First-principles data

Calculations on a Ga vacancy near the interface of SiO2 on the polar faces of Al0.25Ga0.75N (3.9 Å into the Al0.25Ga0.75N from interface 2, the N face, (000-1), of Al0.25Ga0.75N against SiO2, at a site bonded to 4 N) with HSE06 hybrid DFT (remark: one site in one model; not converged with the cell's size; an unsure charge correction; this method missed its lab check; includes rebonding) yield a vertical transition level relative to the valence band maximum of Al0.25Ga0.75N, q = -1 → -2 of 2.57 eV, an E(q = -2, geometry of q = -1) − E(q = -2, relaxed geometry) of 0.90 eV, a vertical transition level relative to the valence band maximum of Al0.25Ga0.75N, q = -2 → -1 of 0.97 eV, an E(q = -1, geometry of q = -2) − E(q = -1, relaxed geometry) of 0.70 eV and a ΔQ (-1/-2) of 6.7 amu^½ Å.